{"formula": "monoclinic hafnium oxide", "case": "Ti–vacancy complex (Ti_Hf–Va_O), charge -1, spin 1/2, on the O site with 3 Hf at a mean 2.08 Å, about C1 symmetry, nucleus: O with 2 Hf at 2.02 to 2.09 Å and 1 Ti at 2.04 Å, 2.04 Å from the atom with the most spin", "xc": "r2SCAN on HSE06 geometries", "net unpaired spin inside the atomic Voronoi polyhedron [electrons]": 0.010}
{"formula": "silicon-I", "case": "Os interstitial (Os_i), charge +1, spin 1/2, about D2d symmetry, nucleus: Si with 4 Si at 2.35 to 2.36 Å, 4.53 Å from the atom with the most spin, mean of 4 alike", "xc": "HSE06", "remark": "sensitive to the k-mesh", "net unpaired spin inside the atomic Voronoi polyhedron [electrons]": 0.018, "l = 0 projected spin population in the atom's PAW sphere [electrons]": 0.003, "p-orbital spin population in the atom's PAW sphere [electrons]": 0.006}
{"formula": "α-quartz SiO2", "sg": "P3221", "case": "F on O's site next to P on Si's site, charge -1, spin 1/2, about C1 symmetry, nucleus: F with 1 Si at 1.69 Å, part of the defect, 2.64 Å from the atom with the most spin", "xc": "PBEsol on HSE06 geometries", "remark": "this charge is never the stable one", "net unpaired spin inside the atomic Voronoi polyhedron [electrons]": 0.044}
{"formula": "4H-SiC", "sg": "P63mc", "case": "interstitial C, 4H polytype, charge -1, spin 1/2, about Cs symmetry, nucleus: Si with 4 C at 1.78 to 1.90 Å, 1.78 Å from the atom with the most spin, the higher in isotropic coupling's size of 2 such", "xc": "HSE06", "net unpaired spin inside the atomic Voronoi polyhedron [electrons]": 0.017, "l = 0 projected spin population in the atom's PAW sphere [electrons]": -0.004, "p-orbital spin population in the atom's PAW sphere [electrons]": -0.009, "d-orbital spin population in the atom's PAW sphere [electrons]": 0.015}
{"formula": "beta-silicon nitride", "case": "B–C complex (B_Si–C_N), charge +1, spin 1/2, on the N site with 3 Si at a mean 1.73 Å, about C1 symmetry, nucleus: Si with 4 N at 1.70 to 1.91 Å, 2.71 Å from the atom with the most spin", "xc": "r2SCAN on HSE06 geometries", "net unpaired spin inside the atomic Voronoi polyhedron [electrons]": 0.011}